DFT results

formula & space group & case & method & remark & lowest optical phonon frequency at Γ (imaginary shown as negative) [cm^-1] \\
\hline
C$_{6}$F$_{8}$O$_{4}$ & P$\bar{1}$ & at p = 6 GPa & r2SCAN+D3(BJ) & - & 83.59 \\
TiC & Cmmm & - & r²SCAN & - & 147.3 \\
Sr$_{2}$ZrSnO$_{6}$ & C2/m & - & GGA-PBEsol & - & 73.78 \\
Cu$_{3}$Co$_{4}$Ni$_{5}$ & Pmm2 & - & EAM (force field) & - & 103.9 \\
cubic hafnia & Fm$\bar{3}$m & - & r²SCAN & - & 244.7 \\
In$_{4}$GeSb$_{2}$Se & I$\bar{4}$2m & - & GGA-PBEsol & - & 37.83 \\
SiS$_{2}$ (silicon disulfide) & P2$_{1}$/c & - & rVV10 & - & 26.29 \\
Mo$_{2}$Cr$_{2}$C$_{3}$ & C2/m & - & SevenNet-l3i5 (machine-learned potential) & - & 102.0 \\
SrCa3Ni4 & P3m1 & - & PET-OMat-S (machine-learned potential) & - & 23.11 \\
BaLi4GeSi2 & P4/mmm & - & GGA-PBEsol & - & 81.01 \\
NiCu$_{2}$Al$_{3}$ & P4/mmm & - & SevenNet-0 (machine-learned potential) & doubtful: it relaxed to a cell whose proportions differ from the given one's by over 8% & 64.06 \\
RhNiAl$_{2}$ & Fm$\bar{3}$m & - & GGA-PBEsol & - & 168.2 \\